Tb3Os (Pnma, no. 62); r2SCAN; mean atomic volume: 26.7 Å^3/atom
Mg3Pd (Pmmn); r2SCAN; dNN(Mg–Mg): 2.85 Å; closest Mg–Pd contact distance: 2.86 Å
ZrAuZn (P-6m2, no. 187); r2SCAN; closest Au–Zn contact distance: 2.61 Å; dNN(Zr–Zr): 2.99 Å
AgNiBr6 (P-1); HSE06; calculated band-gap energy: 0.45 eV
SrVHTeO6 (P21/c, no. 14); r2SCAN; energy offset between the first and second valence bands: 0.00 eV
La4AgAu3 (Pm, no. 6); r2SCAN; ρλ along the worst axis: 33.1 ×10⁻¹⁶ Ω m²
La2Cu2Ag3 (C2/m, no. 12); r2SCAN; plasma energy: 3.68 eV; root-mean-square Fermi velocity: 4.37 ×10⁵ m/s; bulk resistivity × electron mean free path: 17.0 ×10⁻¹⁶ Ω m²; min. plasma freq.: 3.03 eV; ωp,max: 4.03 eV; resistivity × MFP along the best axis: 14.3 ×10⁻¹⁶ Ω m²
Sr3Pd4Sn4 (C2/m, no. 12); r2SCAN; avg. Bader charge (Sr): 1.43 e; avg. Bader charge (Pd): -0.89 e; avg. Bader charge (Sn): -0.18 e
TaW4Si10 (I4/mmm, no. 139); r2SCAN; ε2 at 3 eV excluding the intraband (Drude) term: 22; ε2 at 5 eV excluding the intraband (Drude) term: 24
K2WOCl5 (I4mm, no. 107); r2SCAN+U+rVV10; calculated band-gap energy: 3.03 eV
Ca2RhPt4Ge3 (P-4m2, no. 115); r2SCAN; E_f: -0.74 eV atom⁻¹
V2MoRh3 (P4/mmm); r2SCAN; V 3d projected DOS at the Fermi level (states/eV per V atom): 1.50; Mo 4d projected DOS at the Fermi level (states/eV per Mo atom): 0.71; Rh 4d projected DOS at the Fermi level (states/eV per Rh atom): 0.39
W2MoSe6 (P-6m2); r2SCAN+rVV10; in-plane (ab) electron effective mass: 0.62 m_0; conduction-band effective mass along c: 1.2 m_0
Na2ZnO2 (P21/c); r2SCAN; mean atomic volume: 12.9 Å^3/atom
Na2CdIrCl8 (P2/m, no. 10); HSE06; calculated band-gap energy: 1.26 eV
Ba2ScAs2 (Ibam); r2SCAN+rVV10; stiffness coefficient c11: 52.4 GPa; stiffness coefficient c12: 34.5 GPa; stiffness coefficient c13: 31.2 GPa; stiffness coefficient c22: 74.7 GPa; stiffness coefficient c23: 21.0 GPa; stiffness coefficient c33: 81.3 GPa